First-principles data

formula  system  theory  remark  result
vacuum-separated HfO$_{2}$ (110) slab containing 8 cation planes and constructed from the non-centrosymmetric orthorhombic structure (space group Pca2_1)  polar axis c, with 3 × (O added as a peroxide) on each face per 36 Å² cell  r2SCAN+rVV10  not checked against measurements  mean cation Bader charge in cation layer 1 (counted from the face with the higher vacuum level) 2.59 e; mean cation Bader charge in cation layer 2 (counted from the face with the higher vacuum level) 2.64 e; mean cation Bader charge in cation layer 3 (counted from the face with the higher vacuum level) 2.66 e; mean cation Bader charge in cation layer 4 (counted from the face with the higher vacuum level) 2.66 e; mean cation Bader charge in cation layer 5 (counted from the face with the higher vacuum level) 2.66 e; mean cation Bader charge in cation layer 6 (counted from the face with the higher vacuum level) 2.66 e
isolated slab with 8 metal-atom layers built from bulk P21/c ZrO$_{2}$ in the (011) orientation  with 3 × (O replaced by NH) on each face per 38 Å² cell  r2SCAN+rVV10  not checked against measurements  mean cation Bader charge in cation layer 1 (counted from the surface, mean of both faces) 2.52 e; mean cation Bader charge in cation layer 2 (counted from the surface, mean of both faces) 2.60 e; mean cation Bader charge in cation layer 3 (counted from the surface, mean of both faces) 2.66 e; mean cation Bader charge in cation layer 4 (counted from the surface, mean of both faces) 2.67 e
substrate-free cubic CeO$_{2}$ film (Fm-3m fluorite phase, (110) orientation, 8 cation layers)  with 2 × (O added as a peroxide) on each face per 42 Å² cell  r2SCAN+rVV10  not checked against measurements  mean cation Bader charge in cation layer 1 (counted from the surface, mean of both faces) 2.34 e; mean cation Bader charge in cation layer 2 (counted from the surface, mean of both faces) 2.38 e; mean cation Bader charge in cation layer 3 (counted from the surface, mean of both faces) 2.39 e; mean cation Bader charge in cation layer 4 (counted from the surface, mean of both faces) 2.38 e
isolated slab with 8 metal-atom layers built from bulk P21/c Hf$_{0.5}$Zr$_{0.5}$O$_{2}$ in the (-111) orientation  Hf and Zr in alternate planes, in-plane lattice relaxed, with areas as cut, bare  r2SCAN+rVV10  not checked against measurements  mean cation Bader charge in cation layer 1 (counted from the face with the higher vacuum level) 2.63 e; mean cation Bader charge in cation layer 2 (counted from the face with the higher vacuum level) 2.66 e; mean cation Bader charge in cation layer 3 (counted from the face with the higher vacuum level) 2.66 e; mean cation Bader charge in cation layer 4 (counted from the face with the higher vacuum level) 2.66 e; mean cation Bader charge in cation layer 5 (counted from the face with the higher vacuum level) 2.66 e; mean cation Bader charge in cation layer 6 (counted from the face with the higher vacuum level) 2.66 e
isolated slab of 8 cation layers cleaved from bulk α-Al$_{2}$O$_{3}$ (corundum, R-3c) along the (01-12) plane  indexed on a 4.8 × 4.8 × 13.0 Å cell, with 2 HF taken up on each face per 24 Å² cell  r2SCAN+rVV10  not checked against measurements  mean cation Bader charge in cation layer 1 (counted from the surface, mean of both faces) 2.53 e; mean cation Bader charge in cation layer 2 (counted from the surface, mean of both faces) 2.52 e; mean cation Bader charge in cation layer 3 (counted from the surface, mean of both faces) 2.52 e; mean cation Bader charge in cation layer 4 (counted from the surface, mean of both faces) 2.52 e
a free-standing (10-10) film of 6 cation layers cut from wurtzite (P63mc) GaN  2×1 cell, with 2 HF taken up on each face per 33 Å² cell  r2SCAN+rVV10  not checked against measurements  mean cation Bader charge in cation layer 1 (counted from the surface, mean of both faces) 1.70 e; mean cation Bader charge in cation layer 2 (counted from the surface, mean of both faces) 1.62 e; mean cation Bader charge in cation layer 3 (counted from the surface, mean of both faces) 1.62 e
freestanding MgO thin film with (110) surfaces and 10 cation layers derived from the Fm-3m rocksalt structure  2×2 cell, with 2 × (O replaced by 2 F) on each face per 50 Å² cell  r2SCAN+rVV10  not checked against measurements  mean cation Bader charge in cation layer 1 (counted from the surface, mean of both faces) 1.69 e; mean cation Bader charge in cation layer 2 (counted from the surface, mean of both faces) 1.67 e; mean cation Bader charge in cation layer 3 (counted from the surface, mean of both faces) 1.67 e; mean cation Bader charge in cation layer 4 (counted from the surface, mean of both faces) 1.67 e; mean cation Bader charge in cation layer 5 (counted from the surface, mean of both faces) 1.67 e
isolated AlN(10-10) slab of 6 cation planes built from the P6_3mc wurtzite phase  2×1 cell, with 2 H2O taken up on each face per 31 Å² cell  r2SCAN+rVV10  not checked against measurements  mean cation Bader charge in cation layer 1 (counted from the surface, mean of both faces) 2.44 e; mean cation Bader charge in cation layer 2 (counted from the surface, mean of both faces) 2.42 e; mean cation Bader charge in cation layer 3 (counted from the surface, mean of both faces) 2.42 e
a free-standing (100) film of 6 cation layers cut from rutile (P42/mnm) TiO2  2×2 cell, with 3 NH3 taken up on each face per 54 Å² cell  r2SCAN+rVV10  not checked against measurements  mean cation Bader charge in cation layer 1 (counted from the surface, mean of both faces) 2.30 e; mean cation Bader charge in cation layer 2 (counted from the surface, mean of both faces) 2.36 e; mean cation Bader charge in cation layer 3 (counted from the surface, mean of both faces) 2.36 e